We ran r²SCAN on r²SCAN+rVV10 geometries on a C atom (in C2H5N; bonded to 3 H and N) of the adsorbed product of the step NMe2* → MeN=CH2* + H* (earlier: NMe2 is adsorbed alone) on pristine Mo(110) (coverage 0.89 per nm²) (remark: the product may have lower forms) and found that its ground-state partial charge on C from Bader analysis is 0.34 e, its Q$_{Bader}$ of C (final state, incl. core-hole charge) is -0.78 e and its adsorbate Bader electron gain in the core-hole state (overstates charge transfer) is 0.51.
When a C atom (bonded to 3 H and Al; one of 2 alike) of intact adsorbed AlHMe2 on SiO$_{2}$ (amorphous, 4.1 surface OH per nm²) (coverage 0.69 per nm²) is calculated with r²SCAN on r²SCAN+rVV10 geometries (remark: one small patch, and a learned potential made the glass; the surface is metastable, as it has a lower form; at best metastable, as a reacted form is lower), the ground-state partial charge on C from Bader analysis is -0.72 e, the Q$_{Bader}$ of C (final state, incl. core-hole charge) is -1.37 e, the adsorbate Bader electron gain in the core-hole state (overstates charge transfer) is 0.07 and the initial-state C 1s CLS range over like atoms (max − min) is 0.07 eV.
We ran r2SCAN on interstitial C at the coherent twin boundary on (10-12) in Ru (ruthenium) (space group P6$_{3}$/mmc) and found that its carbon Bader net charge at the most energetically favourable site within the fault is -0.86 e, its shortest interatomic distance from C at its lowest-energy position in the fault is 1.989 Å, its Bader charge of C far from the fault is -0.90 e, its shortest bond length of C in the bulk-like region away from the fault is 1.998 Å and its relaxation volume at a bulk-like site far from the fault plane is 7.8 Å³.
We ran r²SCAN on r²SCAN+rVV10 geometries on a C atom (bonded to 2 H, N and C) of intact adsorbed BuNH2 on bare TiN(100) (coverage 0.86 per nm²) and found that its ground-state partial charge on C from Bader analysis is 0.36 e.
We ran r²SCAN on r²SCAN+rVV10 geometries on a C atom (bonded to O and 2 C, and to W of the surface; one of 2 alike) of intact adsorbed hexafluoroacetylacetone (enol) on pristine W(110) (coverage 0.88 per nm²) and found that its ground-state partial charge on C from Bader analysis is 0.32 e, its Q$_{Bader}$ of C (final state, incl. core-hole charge) is -0.60 e, its adsorbate Bader electron gain in the core-hole state (overstates charge transfer) is 0.80 and its initial-state C 1s CLS range over like atoms (max − min) is 0.16 eV.
When a C atom (bonded to H and 2 N; C-N 1.33 to 1.34 Å) of intact adsorbed 1,2,4-triazole on HfO$_{2}$ (amorphous, 6.7 surface OH per nm²) (coverage 0.84 per nm²) is calculated with r²SCAN on r²SCAN+rVV10 geometries (remark: one small patch, and a learned potential made the glass), the ground-state partial charge on C from Bader analysis is 1.07 e.
When a C atom (bonded to H, O and 2 C) of intact adsorbed AlMe2(OiPr) on AlN(0001), with NH2 on three in four of the top Al atoms and NH3 on the rest (coverage 1.00 per nm²) is calculated with r²SCAN on r²SCAN+rVV10 geometries (remark: the slab has an unscreened polarization field), the ground-state partial charge on C from Bader analysis is 0.61 e, the Q$_{Bader}$ of C (final state, incl. core-hole charge) is -0.52 e and the adsorbate Bader electron gain in the core-hole state (overstates charge transfer) is 0.09.
We ran r²SCAN on r²SCAN+rVV10 geometries on a C atom (bonded to 3 H and C) of intact adsorbed acetic acid on pristine Co(0001) (coverage 1.19 per nm²) and found that its ground-state partial charge on C from Bader analysis is -0.02 e.